Task: estimate the GGA-PBEsol result for a single hafnium adatom at an A-type step, with its square microfacet, on Cu(111) (remark: the same calculation in r2SCAN+rVV10 missed its lab check on barriers; the adatom is metastable, as it's lower once it enters or rearranges the surface).
Answer: upper-terrace diffusion barrier (hopping) 0.062 eV, diffusion barrier for hopping along the lower step edge 0.261 eV, downhill hopping barrier across the step, from the upper edge 1.098 eV, Ehrlich-Schwoebel (ES) barrier, hopping mechanism, as descent saddle minus terrace saddle 1.163 eV, step-down diffusion barrier via atomic exchange, relative to the upper-edge site 0.020 eV and Ehrlich–Schwoebel barrier for exchange (step-descent saddle energy minus terrace saddle energy) 0.085 eV

Q: What does GGA-PBEsol give for a single adsorbed Ru atom at a B step on Ru(0001) with a triangular microfacet and an ordered Ta in every third edge site (remark: the same calculation in r2SCAN+rVV10 missed its lab check on barriers; the added element's arrangement is assumed)?
A: The upper-terrace diffusion barrier (hopping) is 0.797 eV, the diffusion barrier for hopping along the lower step edge is 0.761 eV, the downhill hopping barrier across the step, from the upper edge is 1.066 eV, the Ehrlich-Schwoebel (ES) barrier, hopping mechanism, as descent saddle minus terrace saddle is 0.225 eV, the step-down diffusion barrier via atomic exchange, relative to the upper-edge site is 0.576 eV and the Ehrlich–Schwoebel barrier for exchange (step-descent saddle energy minus terrace saddle energy) is -0.265 eV.

Task: estimate the GGA-PBEsol result for a single bismuth adatom at an A-type step, with its square microfacet, on Pd(111) (remark: the same calculation in r2SCAN+rVV10 missed its lab check on barriers).
Answer: upper-terrace diffusion barrier (hopping) 0.096 eV, diffusion barrier for hopping along the lower step edge 0.417 eV, downhill hopping barrier across the step, from the upper edge 0.793 eV, Ehrlich-Schwoebel (ES) barrier, hopping mechanism, as descent saddle minus terrace saddle 0.807 eV, step-down diffusion barrier via atomic exchange, relative to the upper-edge site 0.299 eV and Ehrlich–Schwoebel barrier for exchange (step-descent saddle energy minus terrace saddle energy) 0.312 eV

Task: estimate the r2SCAN+rVV10 result for a single Ir adatom at a B step (with a triangular microfacet) of Pt(111) (remark: this method missed its lab check on barriers; functionals disagree on its spin; the slab's magnetism may be an artefact).
Answer: upper-terrace diffusion barrier (hopping) 0.307 eV, diffusion barrier for hopping along the lower step edge 0.764 eV, downhill hopping barrier across the step, from the upper edge 0.705 eV, Ehrlich-Schwoebel (ES) barrier, hopping mechanism, as descent saddle minus terrace saddle 0.168 eV, step-down diffusion barrier via atomic exchange, relative to the upper-edge site 0.353 eV and Ehrlich–Schwoebel barrier for exchange (step-descent saddle energy minus terrace saddle energy) -0.184 eV

Q: What does RPBE give for Mg/V(110), single adatom at a close-packed step (remark: the same calculation in r2SCAN+rVV10 missed its lab check on barriers)?
A: The upper-terrace diffusion barrier (hopping) is 0.042 eV, the diffusion barrier for hopping along the lower step edge is 0.071 eV, the downhill hopping barrier across the step, from the upper edge is 0.736 eV, the Ehrlich-Schwoebel (ES) barrier, hopping mechanism, as descent saddle minus terrace saddle is 0.694 eV, the step-down diffusion barrier via atomic exchange, relative to the upper-edge site is 0.780 eV and the Ehrlich–Schwoebel barrier for exchange (step-descent saddle energy minus terrace saddle energy) is 0.738 eV.

Task: estimate the r2SCAN+rVV10 result for Zr/Ta(110), single adatom at a close-packed step (remark: this method missed its lab check on barriers; the slab's magnetism may be an artefact).
Answer: upper-terrace diffusion barrier (hopping) 0.183 eV, diffusion barrier for hopping along the lower step edge 0.318 eV, downhill hopping barrier across the step, from the upper edge 1.542 eV, Ehrlich-Schwoebel (ES) barrier, hopping mechanism, as descent saddle minus terrace saddle 1.344 eV, step-down diffusion barrier via atomic exchange, relative to the upper-edge site 0.560 eV and Ehrlich–Schwoebel barrier for exchange (step-descent saddle energy minus terrace saddle energy) 0.362 eV

Q: What does RPBE give for a single magnesium adatom at an A-type step, with its square microfacet, on Hf(0001) (remark: the same calculation in r2SCAN+rVV10 missed its lab check on barriers; the slab's magnetism may be an artefact)?
A: The upper-terrace diffusion barrier (hopping) is 0.086 eV, the diffusion barrier for hopping along the lower step edge is 0.252 eV, the downhill hopping barrier across the step, from the upper edge is 0.582 eV, the Ehrlich-Schwoebel (ES) barrier, hopping mechanism, as descent saddle minus terrace saddle is 0.633 eV, the step-down diffusion barrier via atomic exchange, relative to the upper-edge site is 1.082 eV and the Ehrlich–Schwoebel barrier for exchange (step-descent saddle energy minus terrace saddle energy) is 1.134 eV.

Q: What does RPBE give for a single tin adatom at an A-type step, with its square microfacet, on Os(0001) (remark: the same calculation in r2SCAN+rVV10 missed its lab check on barriers)?
A: The upper-terrace diffusion barrier (hopping) is 0.094 eV, the diffusion barrier for hopping along the lower step edge is 0.524 eV, the downhill hopping barrier across the step, from the upper edge is 0.026 eV and the Ehrlich-Schwoebel (ES) barrier, hopping mechanism, as descent saddle minus terrace saddle is 0.040 eV.

Q: What does GGA-PBEsol give for a single Ta adatom at a B step (with a triangular microfacet) of Al(111) (remark: the same calculation in r2SCAN+rVV10 missed its lab check on barriers; the adatom is metastable, as it's lower once it enters or rearranges the surface; it may sink or react before it hops)?
A: The upper-terrace diffusion barrier (hopping) is 0.196 eV.

Task: estimate the RPBE result for one adsorbed copper atom at a step with a triangular microfacet (B type) on the (0001) surface of magnesium (remark: the same calculation in r2SCAN+rVV10 missed its lab check on barriers; the adatom is metastable, as it's lower once it enters or rearranges the surface).
Answer: upper-terrace diffusion barrier (hopping) 0.035 eV, diffusion barrier for hopping along the lower step edge 0.224 eV, downhill hopping barrier across the step, from the upper edge 0.248 eV, Ehrlich-Schwoebel (ES) barrier, hopping mechanism, as descent saddle minus terrace saddle 0.107 eV, step-down diffusion barrier via atomic exchange, relative to the upper-edge site 0.020 eV and Ehrlich–Schwoebel barrier for exchange (step-descent saddle energy minus terrace saddle energy) -0.120 eV

Task: estimate the r2SCAN+rVV10 result for one adsorbed magnesium atom at a step with a triangular microfacet (B type) on the (111) surface of iridium (remark: this method missed its lab check on barriers; the program warned about an electronic state).
Answer: upper-terrace diffusion barrier (hopping) 0.140 eV, diffusion barrier for hopping along the lower step edge 0.273 eV, downhill hopping barrier across the step, from the upper edge 0.417 eV and Ehrlich-Schwoebel (ES) barrier, hopping mechanism, as descent saddle minus terrace saddle 0.352 eV